DFT results

p(2×1)-O/W(110) (0.5 ML, threefold hollow), surface W atom (bonded to O, H and 10 W; 1.2 Å below the adsorbate-free surface's top heavy atom) beside the adsorbed product of the step MeOH → OMe* + H* (MeOH dissociates at a bond to H), coverage 0.88 per nm²
functional: RPBE ΔSCF on r2SCAN+rVV10 geometries
remark: its lab check passed, but had no case like this; the product may have lower forms
W 4f7/2 binding energy (referenced to the Fermi level, calibrated to one measured line): 31.55 eV
XPS chemical shift of W 4f7/2 from the substrate component: 0.16 eV